Calculated properties

Compound	Space group	Method	Remark	Mixing energy relative to H4MnO2Cl2 and H4MnS2Cl2 in the C2/m structure [meV atom⁻¹]
H4MnSOCl2	C2, #5	rev-vdW-DF2	doubtful: the cell and its end members may not have kept one structure	15.07